crystal & space group & method & volume [Å³ per atom] \\
\hline
SrMg$_{2}$Si$_{2}$O$_{7}$ & Imm2 & GGA-PBEsol & 10.9 \\
Mg$_{2}$HgO$_{3}$ & I4/mmm & GGA-PBEsol & 11.5 \\